r²SCAN run on single N-for-O substitution in a low-density model of amorphous InGaZnO4 at 4.75 g/cm³, at an O site originally bonded to Ga at 1.86 Å, Zn at 1.96 Å, Zn at 2.00 Å, Zn at 2.07 Å (remark: a learned potential made the glass; not checked against measurements, and a related check on crystals missed; a single hole may be bound too weakly; one site in one model) finished: transition level below conduction band (0/-1) = 0.63 eV, transition level above valence band (0/-1) = 0.45 eV